compound, system, theory, length of the new Sn-Si bond in the product [Å], length of the new Sn-H bond in the product [Å]
H-covered Si(111), "reaction SnH4(g) + H* → SnH3* + H2(g) (exchange with a surface group; the molecule's Sn atom gives one of its own H atoms to the leaving group, and takes the surface's) at a surface Si atom, 1.15 nm² cell", r2SCAN+rVV10, 2.58, 1.71